We ran r2SCAN+rVV10 on Ge2S3Se [Pm] (+2% biaxial strain in the (100) plane) and found that its theoretical electronic band gap is 0.51 eV.
When VMnIrNi [Pmmm] (uniaxial [100] strain of -2%) is calculated with r2SCAN+rVV10 (remark: doubtful), the net magnetization is 0.59 μB/atom.
When CsKS [R$\bar{3}$m] is calculated with DFT-r2SCAN, the volume is 39.6 A^3/atom.
We ran RS-DDH on He [Pm$\bar{3}$n] and found that its theoretical direct band gap is 24.20 eV.